compound  system  theory  remark  binding energy E<sub>b</sub> of the copper 2p3/2 level with respect to the Fermi energy after calibration to one experimental line [eV]  E<sub>B</sub>(Cu 2p3/2) − E<sub>B</sub>(substrate Cu 2p3/2) [eV]  Cu 2p3/2 initial-state shift vs. the substrate line [eV]  relaxation contribution to the Cu 2p3/2 chemical shift with respect to the substrate peak [eV]
bare (111)-oriented copper surface  surface Cu atom (bonded to 9 Cu, and to Cl of the adsorbate; 0.1 Å above the adsorbate-free surface's top heavy atom; one of 4 alike) beside reacted Al2Cl6 (split into Al2Cl5 (on Cu) and Cl (on Cu)), θ = 1.14 nm⁻²  r2SCAN ΔSCF on r2SCAN+rVV10 geometries  its lab check passed, but had no case like this; other products may be lower  932.56  -0.24  -0.37  0.13